DFT results

HSE06 + transition-state theory with r2SCAN prefactors run on an O vacancy in amorphous InGaZnO4, 168-atom sample no. 6 (remark: a learned potential made the glass; not checked against measurements) finished: E_a of defect diffusion in charge state +2, 100–400 °C = 1.36 eV, lg(D_0 / cm² s⁻¹), charge state +2, Arrhenius fit over 100–400 °C = -1.3
RPBE on r2SCAN geometries run on Ag_i in amorphous Ru37Ta37N26, relaxed from the largest voids, site-averaged (remark: the same calculation in r2SCAN missed its lab check; a learned potential made the glass; single hops understate the barrier to diffusion) finished: lowest single-hop migration barrier = 1.50 eV, saddle-point solution energy of the lowest-barrier hop vs. bulk Ag = 3.84 eV
HSE06 on r2SCAN geometries run on hexagonal AlN in P63mc, inversion domain boundary described by Holt's model, with (10-10) boundary plane,, laterally displaced from the ideal structure (remark: not checked against measurements) finished: fault energy per unit area = 6154 mJ/m²
RPBE on rescaled r2SCAN geometries run on orthorhombic RhSi in Pnma, unsupported nanowire of diameter 0.75 nm with its axis along [010], made, modeled as a periodic Rh5Si5 cell of 10 atoms (remark: not checked against measurements) finished: E − E_bulk per atom at 0 K = 0.886 eV per atom, excess energy per unit nominal surface area at 0 K = 1.91 J/m2